Simulation summary

According to r2SCAN molecular dynamics, one impact of a neutral 25 eV C atom on rearranged form of bare β-Si3N4(0001) (incident along the normal, on a line that passes 1.78 Å from N 0.8 Å below the top and 0.46 Å from Si 1.9 Å below the top, slab at 0 K, depths below the host's highest atom, negative above it) (remark: one trajectory, not a mean) has an E_k(slab) after 20.5 fs of 10.18 eV, an E_k(slab) after 26.3 fs of 10.30 eV, an E_k(slab) after 74.5 fs of 9.92 eV, an E_k(slab) after 171.4 fs of 8.73 eV, an E_k(slab) after 292.5 fs of 6.07 eV and an E_k(slab) after 450.8 fs of 4.08 eV.
According to r2SCAN molecular dynamics, one impact of a neutral 25 eV Ar atom on adsorbate-free TiN(100) (along the surface normal, targeted 0.1 Å off the highest Ti atom, path 0.10 Å from Ti (0.2 Å deep) and 0.10 Å from N (2.2 Å deep), 0 K slab, depth zero at the host's highest atom, positive downward) (remark: one trajectory, not a mean) has an E_k(slab) after 46.1 fs of 6.79 eV, an E_k(slab) after 63.2 fs of 8.23 eV, an E_k(slab) after 81.1 fs of 9.94 eV, an E_k(slab) after 97.6 fs of 12.17 eV, an E_k(slab) after 114.8 fs of 9.79 eV and an E_k(slab) after 131.7 fs of 8.36 eV.
According to r2SCAN molecular dynamics, one impact of a neutral 25 eV Ne atom on H-terminated Si(100)-(2×1) (one H per dimer atom) (perpendicular incidence, path 1.92 Å from one Si lying 1.2 Å below the top and 0.14 Å from a second Si lying 2.5 Å below the top, slab temperature 0 K, depths referenced to the highest host atom, positive downward) (remark: one trajectory, not a mean) has an E_k(slab) after 0.8 fs of 0.00 eV, an E_k(slab) after 5 fs of 0.00 eV, an E_k(slab) after 9.2 fs of 0.00 eV, an E_k(slab) after 13.5 fs of 0.00 eV, an E_k(slab) after 17.8 fs of 0.03 eV and an E_k(slab) after 22.4 fs of 0.38 eV.
According to r2SCAN molecular dynamics, one impact of a neutral 25 eV Kr atom on Mo(110)-(2×1)-O, 0.5 ML O in threefold hollow sites (incident along the normal, on a line that passes 0.97 Å from Mo 0.1 Å below the top and 1.70 Å from Mo at the top, slab at 0 K, depths below the host's highest atom, negative above it) (remark: one trajectory, not a mean) has an E_k(slab) after 255.9 fs of 9.23 eV and an E_k(slab) after 339.9 fs of 5.96 eV.